First-principles data

Q: What does r2SCAN with HSE06 band edges + a hydrogenic model with r2SCAN's band mass give for As in an interstitial position in ZnInGaO4 (R3m) (remark: a lower state may be missing; the host's gap may be too narrow)?
A: The donor level (+/0) above E_v is 3.00 eV and the donor ionization energy (+/0) is 0.03 eV.

Q: What does ωB97M-V//ωB97X-D3(BJ) give for the gas-phase oxidative addition Ir(C2H4)(acac) + H2O → IrH(C2H4)(acac)(OH) (acac: acetylacetonate) (remark: this method missed its lab check on activation energies)?
A: The H(TS) − H(separated reactants) at 298 K on the singlet (S = 0) surface is -42.5 kJ/mol.

Task: estimate the rev-vdW-DF2 result for the reaction RuCl2(CO)3(g) + 2 SiH(CH3)3(g) → Ru(s) + 2 SiCl(CH3)3(g) + 3 CO(g) + H2(g) (remark: this method missed its lab check, putting depositions too far uphill).
Answer: electronic reaction energy ΔE_r 0.17 eV, Gibbs free energy of reaction at 200 °C and 1 bar partial pressure of each gas -1.85 eV, Gibbs free energy of reaction at 300 °C and 1 bar partial pressure of each gas -2.23 eV and Gibbs free energy of reaction at 400 °C and 1 bar partial pressure of each gas -2.60 eV

Task: estimate the r2SCAN+rVV10//rev-vdW-DF2 result for MoBr2(ads) → MoBr(ads) + Br(ads) on Si-terminated tetragonal MoSi2(112) (remark: the same calculation in rev-vdW-DF2 missed its lab check).
Answer: forward activation barrier from the adsorbed reactant 0.64 eV

Task: estimate the r2SCAN+rVV10 result for perovskite SrTiO3 with 1 Ti replaced by Hf in a supercell of 4 formula units ((001) film at -3% biaxial strain, space group P4) (remark: not checked against measurements; for one orientation of the dopants).
Answer: average Sr bond length 2.686 angstrom, shortest Sr–ligand distance 2.525 angstrom, effective coordination number (ECoN) of Sr 10.2, maximum Sr displacement from the ideal position 0.12 angstrom, average Hf bond length 2.044 angstrom and shortest Hf–ligand distance 2.026 angstrom

Task: estimate the r2SCAN ΔSCF on r2SCAN+rVV10 geometries result for a surface Mo atom (bonded to 10 Mo, and to O of the adsorbate; 0.1 Å above the adsorbate-free surface's top heavy atom; one of 2 alike) beside reacted AlMe2(OiPr) (split into C4H10AlO (on Mo) and CH3 (on Mo)) on bare (110)-oriented molybdenum surface (coverage 0.89 per nm²) (remark: its lab check passed, but had no case like this; other products may be lower).
Answer: Mo 3d5/2 XPS peak position on a Fermi-referenced binding-energy scale calibrated with one measured line 227.83 eV, Mo 3d5/2 core-level shift with respect to the substrate line -0.07 eV, initial-state part of BE(Mo 3d5/2) − BE(substrate Mo 3d5/2) 0.04 eV and final-state contribution to the Mo 3d5/2 core-level shift relative to the substrate peak -0.11 eV

Task: estimate the r2SCAN+rVV10//PBE0-D3(BJ) result for the gas-phase reaction HN(CH3)2 → CH3NCH2 + H2 (remark: not checked against measurements).
Answer: ΔH_rxn at 298 K 102.7 kJ/mol

Q: What does HSE06 + transition-state theory with a kT/h prefactor give for oxygen vacancy near the a-HfO2/a-In3GaZn2O8 interface (1.2 Å into the amorphous HfO2 from interface 2, total charge +1, reaction: H in the O vacancy → the vacancy + H on a nearby anion) (remark: one path at one site in one model; not checked against measurements)?
A: The log₁₀ of the forward reaction rate (s⁻¹) including zero-point energy at 125 °C is -8.7 and the log₁₀ of the forward reaction rate (s⁻¹) including zero-point energy at 400 °C is 0.3.

Q: What does detailed balance with unit sticking on r2SCAN+rVV10//rev-vdW-DF2 give for adsorbed Nb(CH3O)5 on Si-terminated NbSi2(10-12) (remark: the same calculation in rev-vdW-DF2 missed its lab check on binding energies)?
A: The lg(k_des/s⁻¹) at T = 200 °C is -7.0, the lg(k_des/s⁻¹) at T = 300 °C is -1.9 and the lg(k_des/s⁻¹) at T = 400 °C is 1.7.

Q: What does PBE0-D3(BJ)//ωB97X-D3(BJ) give for the gas-phase dissociative electron attachment e⁻ + FeF2(CO)3 → FeF(CO)3⁻ + F (remark: not checked against measurements)?
A: The thermodynamic threshold energy at 0 K is 1.31 eV.

Task: estimate the hybrid DFT (HSE06) result for a vacancy on the La sublattice in hexagonal La2O3 (net spin 1 μB at charge 0 and 0 μB at charge -1, in a metastable form at charge -1) (remark: the same atoms are lower as another defect; the host also self-traps holes; from an extrapolated curve; such barriers missed their lab check, and real ones can be far lower).
Answer: E_b,p (classical, CC diagram, q = -1 before capture) 0.01 eV and non-radiative hole-capture barrier by Marcus theory, starting from charge state -1 0.02 eV

Task: estimate the DFT (r2SCAN) result for the asymmetric 44.4° grain boundary (1 -11 5)/(-1 -1 1) (Σ21) in fcc Al.
Answer: largest interstitial void radius (void center to nearest nucleus) 2.23 angstrom

Task: estimate the DD-RSH-CAM result for As in an interstitial position in normal spinel MgAl2O4 (remark: a lower state may be missing; the guest may have taken a host atom's site; a further charge may be stable; this method missed its lab check).
Answer: lower end of the stable charge-state range -3 e

Task: estimate the r2SCAN + a Boltzmann-Landauer line model result for a polycrystalline RhAl (CsCl structure) interconnect line with a 1 nm insulating liner (trench twice as deep as wide, 295 K, diffuse walls, grain length a third of the conductor's width) (remark: not checked against measurements; some of the line model's inputs missed their lab checks; the grain boundaries' resistance may not be converged).
Answer: per-length wire resistance in a 12 nm wide trench 6190 Ω/μm

Q: What does DFT (r2SCAN) give for interstitial H in amorphous Ga-Zn oxide (Ga:Zn = 5:1) (174-atom sample no. 2) (remark: a learned potential made the glass; not checked against measurements; the RPA puts such levels lower in energy)?
A: The depth of the (+1/-1) level below the conduction band edge with each charge state at its most stable site and only the hydride counted at -1 is -0.34 eV and the CTL (+1/-1) depth from the CBM, most stable site at each charge is -0.20 eV.

Q: What does DFT-LDA give for cation–anion co-doped tetragonal HfO2 (P42/nmc) with La on 6.25% of cation sites and F on 3.12% of anion sites (stress-free, one quasi-random Hf30La2O62F2 cell) (remark: not checked against measurements)?
A: The orientationally averaged ε_∞ is 5.12.